Calculated properties

DFT (r2SCAN) gives Sc2Zn2Ga3 [No. 63] an ε1 at 633 nm of 3.1 and an ε2 at 633 nm of 27.
DFT (r2SCAN) predicts that Pd6ZnAs [No. 123] has an ε1 at 633 nm of -6.7 and an ε2 at 633 nm of 34.
DFT (r2SCAN) gives Mg3Zn2Al [Fd-3m] an ε1 at 633 nm of -29 and an ε2 at 633 nm of 27.
DFT (r2SCAN) gives PdAl2 [Fm-3m] an ε1 at 633 nm of -15 and an ε2 at 633 nm of 3.0.
DFT (r2SCAN) gives Sr3Au2Al4 [No. 12] an ε1 at 633 nm of -6.0 and an ε2 at 633 nm of 15.
DFT (r2SCAN) gives ScRu2Si [No. 225] an ε1 at 633 nm of 15 and an ε2 at 633 nm of 11.
DFT (r2SCAN) gives YAlSn2 [No. 123] an ε1 at 633 nm of -16 and an ε2 at 633 nm of 22.
DFT (r2SCAN) predicts that Fe2Co [Cmcm] has an ε1 at 633 nm of -1.1 and an ε2 at 633 nm of 19.
DFT (r2SCAN) predicts that Y4Rh2Ag [No. 166] has an ε1 at 633 nm of -5.1 and an ε2 at 633 nm of 12.
DFT (r2SCAN) predicts that CaLa6Zn5 [Cmmm] has an ε1 at 633 nm of -9.0 and an ε2 at 633 nm of 20.
r²SCAN+rVV10 gives CaSb2 [No. 63] an ε1 at 633 nm of -3.3 and an ε2 at 633 nm of 15.
DFT (r2SCAN) gives La8PdZn2 [No. 12] an ε1 at 633 nm of -12 and an ε2 at 633 nm of 24.
DFT (r2SCAN) gives La8MgZn2 [No. 12] an ε1 at 633 nm of -13 and an ε2 at 633 nm of 24.
DFT (r2SCAN) gives Ni2AgSi4 [No. 166] an ε1 at 633 nm of 6.2 and an ε2 at 633 nm of 16.
DFT (r2SCAN) predicts that CaPdGa3 [No. 63] has an ε1 at 633 nm of -3.5 and an ε2 at 633 nm of 23.
DFT (r2SCAN) predicts that Ti2MnGa [P4/mmm] has an ε1 at 633 nm of 17 and an ε2 at 633 nm of 26.